Simulation summary

Task: estimate the r²SCAN result for an O atom (bonded to 2 Ga and 1 Zn; 3.47 Å from the defect) at interstitial H (charge -1; as H on metal; nearest metals Ga at 1.6 Å, Ga at 2.0 Å, Ga at 2.9 Å, In at 3.0 Å and Zn at 3.3 Å) in amorphous In-Ga-Zn oxide (In:Ga:Zn = 1:3:6) (remark: such values missed their lab check; a learned potential made the glass; usually not the lowest form at this charge).
Answer: ¹⁷O QCC (C_Q) 5.74 MHz and η (EFG) 0.60

Task: estimate the HSE06 result for F on O's site next to Ti on Zr's site in monoclinic ZrO2 (space group P21/c) (charge -1, spin 1, on the O site with 3 Zr at a mean 2.09 Å, about C1 symmetry, nucleus: O with 3 Zr at 2.12 to 2.20 Å and 1 Ti at 2.24 Å, 2.24 Å from the atom with the most spin).
Answer: ¹⁷O principal hyperfine coupling constant (smallest in magnitude) 0.70 MHz, principal component of A(¹⁷O) with the second-largest magnitude 2.37 MHz, principal component of A(¹⁷O) with the largest absolute value 3.66 MHz and core correction A$_{1c}$ to the ¹⁷O Fermi-contact hyperfine coupling 0.26 MHz

Task: estimate the DD-r2SCAN result for Y on Al's site next to a vacancy of O in α-Al2O3 (space group R-3c) (net spin 0 μB at charge +2 and 1 μB at charge +1, in a metastable form at charge +1).
Answer: double donor level (2+/1+) above E$_{v}$ 4.75 eV and double donor level (2+/1+) below E$_{c}$ 5.40 eV

Q: What does HSE06 give for an Au-on-Ti substitution in rutile TiO$_{2}$ (space group P4$_{2}$/mnm) (net moment 1 μB in the 0 state and 0 μB in the -1 state, metastable atomic configuration in the 0 and -1 states) (remark: one charge is never the lowest (negative U); depends on the cell's size; a lower state was found)?
A: The acceptor level (0/1-) above E$_{v}$ is 1.66 eV and the acceptor level (0/1-) below E$_{c}$ is 1.76 eV.

Task: estimate the HSE06 result for the Ca–vacancy complex (Ca$_\text{Y}$–V$_\text{O}$) in cubic Y$_{2}$O$_{3}$ (most stable geometry for each charge state) (remark: not checked against measurements).
Answer: relaxation volume for q = +1, E$_{F}$ at the VBM 3.7 Å³, trace of the relaxation volume tensor for q = +1, E$_{F}$ at the CBM 8.4 Å³, lowest (most negative or least positive) strain derivative of the formation energy among defect orientations, (001) biaxial tension, charge state +1, Fermi level at the valence band maximum -52 meV/%, maximum dE_f/dε over defect orientations for biaxial tensile strain in the (001) plane, q = +1, E$_{F}$ at the VBM -19 meV/%, dE_f/dε for uniaxial stress ∥ [110] (ε > 0 in tension, q = +1, E$_{F}$ = E$_{VBM}$, min. over orientations) -30 meV/% and maximum strain derivative of the defect formation energy over orientations, uniaxial tension along [110], charge state +1, Fermi level at the VBM 2 meV/%

Task: estimate the r2SCAN with half a core hole result for an O atom (neighbours In at 2.06 Å (which has 5 O), In at 2.08 Å (5 O), In at 2.08 Å (5 O); 2.52 Å from the defect) at an O vacancy (charge +2; the missing O was bonded to 4 In; nearest metals In at 2.4 Å, In at 2.4 Å, In at 2.4 Å, In at 2.5 Å and In at 3.1 Å) in amorphous In2O3 (1 eV broadening, energy scale calibrated to ZnO's measured peak) (remark: such values missed their lab check; a learned potential made the glass).
Answer: O K-edge onset energy (σ = 0.25 Mb) 531.13 eV, O K-edge XAS centroid (528–548 eV) 538.78 eV, energy position of peak 1 of 4 in the O K-edge X-ray absorption near-edge structure 534.0 eV, hν at the 2nd of 4 O K-edge absorption maxima 537.5 eV, O K-edge XANES peak position (peak 3 of 4) 540.6 eV and oxygen K-edge absorption peak energy (4th of 4 peaks) 544.0 eV

Q: What does RPBE//rev-vdW-DF2 give for CCHCC(O)CH2CH2CC adsorbed on the Ir(100) surface (remark: the same calculation in rev-vdW-DF2 missed its lab check)?
A: The E$_{form}$ (ref. CH$_{4}$(g), H$_{2}$O(g), H$_{2}$(g)) is 10.52 eV.

Q: What does rev-vdW-DF2 give for the band of the Ta-O stretch of OH bonded to Ta (the lower in wavenumber of 2 such; one mode per cell) at the reacting site before the step Ta-O-H* + HfCl4 → Ta-O-HfCl3* + HCl (earlier: TaCl5 binds at O-H and loses Cl as HCl, then H2O replaces the grafted group's Cl with OH, releasing HCl (four times)) on α-cristobalite SiO$_{2}$(101) with a single-silanol density of 4.9 nm⁻² (simulation cell of 1.6 nm²) (remark: such values missed their lab check in r2SCAN+rVV10)?
A: The vibrational frequency in the harmonic approximation is 581 cm⁻¹.

Q: What does PBEsol on rescaled r2SCAN geometries give for an unsupported (112) film with a thickness of 0.68 nm, made of tetragonal NbAs (space group I4$_{1}$md) (6 atomic layers thick, inequivalent surfaces, Nb-terminated top covered by an ordered fluorine overlayer at 3.2 atoms nm⁻²) (remark: functionals differ widely on its moments)?
A: The highest atom-resolved magnetic moment is 0.28 μB, the lowest signed atom-resolved magnetic moment (positive along the largest moment) is -0.01 μB and the net magnetic moment per 13-atom cell (sum of atomic moments) is 0.60 μB.

Q: What does r2SCAN on HSE06 geometries give for the F–S complex (F$_\text{O}$–S$_\text{O}$) in monoclinic HfO$_{2}$ (space group P2$_{1}$/c) (charge 0, spin 1/2, on the O site with 3 Hf at a mean 2.08 Å and the O site with 3 Hf at a mean 2.08 Å, about C1 symmetry, nucleus: Hf with 5 O at 2.12 to 2.20 Å, 1 F at 2.30 Å and 1 S at 2.40 Å, with the most spin) (remark: hardly checked against measurements for such a metal; this charge is never the stable one; the orbital term is left out, and may be large; the isotropic part lacks core polarization)?
A: The isotropic hyperfine coupling constant of ¹⁷⁷Hf is -36.4 MHz and the ¹⁷⁷Hf anisotropic hyperfine parameter b (A∥ = a + 2b) is -4.79 MHz.

Task: estimate the r2SCAN with half a core hole result for an O atom (neighbours Ga at 1.89 Å (which has 4 O), Ga at 1.89 Å (4 O), Zn at 2.09 Å (5 O), Zn at 2.16 Å (4 O)) in a-Ga-Zn-O (cation ratio Ga:Zn = 1:1) (non-defective cell, melt-quench realization 5, spectrum broadened by 1 eV, photon energies calibrated using the experimental ZnO peak) (remark: not checked against measurements; a learned potential made the glass).
Answer: oxygen K-edge photoabsorption cross section at peak 1 of 2 1.48 Mb and O K-edge XAS intensity at the top of peak 2 of 2 (as a cross section) 0.59 Mb

Task: estimate the PBEsol at r2SCAN's lattice result for the Mg–P complex (Mg$_\text{In}$–P$_\text{In}$) in zinc blende InP (charge state +1, Cs symmetry) (remark: further local modes may be missing).
Answer: average P–P bond length over 4 bonds to the defect P in a 64-site supercell with one k-point 2.266 Å and average Mg–P bond length (3 bonds of the defect Mg, 64-site supercell, single k-point) 2.521 Å

Q: What does harmonic transition-state theory on RPBE//rev-vdW-DF2 give for the reaction Ru(cymene)(chd)* → Ru(cyclo[C(CH(CH2)(CH3))CHCHC(CH3)CHCH])(chd)* + H* on Ru(10-15) precovered with 0.6 cymene per nm² (1.69 nm² cell, chd: 1,3-cyclohexadiene, cymene: p-cymene) (remark: the search may have missed a lower arrangement of the layer; may be too fast, as any rise to the separated fragments isn't counted)?
A: The log10(s$_{r}$) at 300 °C, with s$_{r}$ the reactive sticking coefficient without blocking by the layer is -4.2.

Q: What does r²SCAN give for an Au-on-Sc substitution in monoclinic ordered Sc$_{0.125}$Al$_{0.875}$N (space group Cm) (ordered alloy) (remark: the spin is unsure)?
A: The local magnetic moment on the Au atom in charge state +1, within its PAW sphere is 0.76 μB, the local magnetic moment on the Au atom in charge state 0, within its PAW sphere is 0.56 μB and the local magnetic moment on the Au atom in charge state -1, within its PAW sphere is 0.29 μB.

Task: estimate the PBEsol on r2SCAN geometries result for W on Ni's site in Ni2Si (space group Pnma) (the lowest of the inequivalent sites) (remark: not checked against measurements).
Answer: dissolution energy of W with elemental bulk W and Ni as reference states 1.61 eV

Q: What does ωB97X-D3(BJ) give for the gas-phase protolysis Ti(N(CH3)2)2Cl2 + HI → Ti(N(CH3)2)2ClI + HCl?
A: The reacting Ti-Cl bond length in reactant 1 is 2.23 Å, the Mayer bond index for the Ti-Cl bond that reacts in the first reactant is 1.03, the q(Ti) (Hirshfeld, reactant 1) is 0.45 e, the d(H–I) of the reacting bond in the second reactant is 1.61 Å and the MBO of the reacting H–I bond in reactant 2 is 0.99.

Q: What does r2SCAN ΔSCF on HSE06 geometries give for a Si atom (bonded to 3 O at 1.62 to 1.66 Å and 1 Si at 2.47 Å; 1.3 Å from the defect's centre; 5.6 Å into the amorphous SiO2 from the interface) at an O vacancy (charge 0; 5.6 Å into the amorphous SiO2 from the interface) in a stack of SiO2 on Si0.5Ge0.5(001) strained to Si (remark: atoms' shifts narrowly missed their lab check; one small model of the interface; the alloy is an ordered stand-in; the frozen core made Si's shifts 12% too large in test molecules; includes this model's interface dipole)?
A: The Si 2p CLS vs. the mean BE in the defect-free Si$_{0.5}$Ge$_{0.5}$ interior is 3.82 eV.

Task: estimate the HSE06-D3(BJ)//r2SCAN+rVV10 result for a neutral In atom on Si's site in −1.5% biaxially strained Si(001)-2×1 with H termination (simulation cell of area 2.29 nm²) (remark: its electronic state is in doubt; its k-points omit Γ, so the gap may be too wide).
Answer: calculated gap between the highest occupied and lowest unoccupied slab levels, In in the top atomic layer 0.56 eV, slab HOMO vs. E$_{vac}$ with indium in the top atomic layer -5.28 eV, lowest unoccupied level of the slab with In in the top atomic layer, relative to vacuum -4.72 eV, calculated surface-state-inclusive gap of the thin slab with indium in the second atomic layer 0.32 eV, highest occupied level of the slab with In in the second atomic layer, relative to vacuum -5.16 eV and LUMO of the slab with In in the second atomic layer vs. vacuum -4.85 eV

Q: What does r2SCAN on HSE06 geometries give for the Cu–Mg complex (Cu$_\text{Zn}$–Mg$_\text{Zn}$) in wurtzite ZnO (charge +1, spin 1, about C1 symmetry, nucleus: Cu with 4 O at 1.89 to 1.90 Å, part of the defect and with the most spin) (remark: not checked against measurements)?
A: The e²Qq/h for ⁶³Cu is -53.8 MHz.

Task: estimate the rev-vdW-DF2 result for Si$_{2}$Cl$_{6}$ decomposition (Si$_{2}$Cl$_{6}$* → 2 SiCl$_{3}$*) on Si-terminated tetragonal MoSi$_{2}$(112) predosed with 6.5 Cl per nm² (A = 1.24 nm²) (remark: this method missed its lab check on clean surfaces' barriers; the surface itself rearranges; the layer rearranges into a higher form than its reference, and a lower one may exist; may include a further rebuilding of the surface; a lower path, on which other bonds change too, may exist).
Answer: forward barrier E$_{a}$,fwd, referenced to the adsorbed reactant 3.49 eV and energy of the activated complex relative to the reactant in the gas phase 2.98 eV

Q: What does r2SCAN+rVV10 with PBEsol's Born charges and ε∞ give for perovskite BaTiO3 with 1 Sr for Ba and 1 Zr for Ti in 8 formula units (one quasi-random cell, stress-free, space group R3m, pseudocubic axes a ≤ b ≤ c, single domain at 0 K and fixed strain) (remark: this method missed its lab check; the cell is polar, so this may be a frozen ferroelectric's response)?
A: The average static dielectric constant is 43.4, the ε$_{s}$ along a is 43.4, the static dielectric constant along b is 43.4 and the static permittivity parallel to the c axis is 43.4.

Q: What does G0W0@ωB97X-D3(BJ)//ωB97X-D3(BJ) give for gaseous SiH(NEt2) (name: (diethylamido)hydridosilicon)?
A: The ionisation energy of occupied level 13, counted from the highest, degenerate levels grouped is 19.6 eV.

Task: estimate the r2SCAN+rVV10 result for Hf$_{0.5}$Zr$_{0.5}$O$_{2}$ (polar orthorhombic, No. 29) doped with La on 3.12% of cation sites and H on 1.56% of anion sites (unstressed, one Zr$_{16}$Hf$_{15}$LaO$_{63}$H special quasi-random structure, single-domain, long axis labelled 1, positive 3 along the polarization relative to the fluorite parent phase) (remark: not checked against measurements).
Answer: piezoelectric coefficient d$_{33}$ -2.5 pm/V, piezoelectric coefficient d$_{31}$ -2.6 pm/V, piezoelectric coefficient d$_{32}$ -2.4 pm/V, piezoelectric coefficient d$_{15}$ -2.8 pm/V, piezoelectric coefficient d$_{24}$ 7.0 pm/V and d$_{33}$,f of a substrate-clamped film along the c axis -4.13 pm/V

Task: estimate the rev-vdW-DF2 result for the reaction Rh(EtCp)(chd)* → Rh(cyclo[C(CHCH3)CHCHCHCH])(chd)* + H* on Rh(211) precovered with 11.2 H per nm² (1.78 nm² cell, chd: 1,3-cyclohexadiene).
Answer: d(C–H) at the transition state for the bond being cleaved 1.47 Å, ν$_{imag}$ of the transition state (magnitude, slab frozen) 568 cm⁻¹, net charge on the adsorbate at the saddle point (Bader partitioning) 0.01 e and E$_{ZPE}$(TS) − E$_{ZPE}$(IS) -0.16 eV